First-principles data

crystal; space group; theory; formation energy per atom [eV per atom]
Hf₄Pt₃Co; No. 6; DFT (PBEsol); -0.92